Calculated properties

| Formula | Symmetry | Case | Theory | Energy relative to the unstrained cell [meV/atom] | Mean in-plane stress, positive in tension [GPa] |
|---|---|---|---|---|---|
| tetradymite-type Sb2SeTe2 | R-3m | +1.6% biaxial strain in the (0001) plane | PBE+D3(BJ) | 3.593 | 1.198 |
| InBP2 | R3m | +1.5% biaxial strain in the (10-10) plane | PET-OMat-S (machine-learned potential) | 4.284 | 2.571 |
| AlTa3C2 MAX phase | - | +2% biaxial strain in the (0001) plane, other dimensions held | PET-OMAD-S (machine-learned potential) | 14.19 | 8.246 |
| Fe2Mo | P63/mmc | +2% biaxial strain in the (10-10) plane | PET-OMat-S (machine-learned potential) | 9.815 | 6.409 |